DFT results

Y5CN4 (space group R-3m), (11-20) surface, 6.9 Å film
functional: HSE06 hybrid DFT
remark: doubtful
electron affinity: 2.59 eV

PtSe2 (space group R-3m), sheet, 5 layers
functional: HSE06 hybrid DFT
electron affinity: 4.56 eV

CdHgZn3Se5 (space group Imm2), (100) surface, 6.2 Å film
functional: HSE03
electron affinity: 3.80 eV

KCl2 (space group C2/m), (010) surface, 6.5 Å film
functional: HSE06 hybrid DFT
electron affinity: 2.54 eV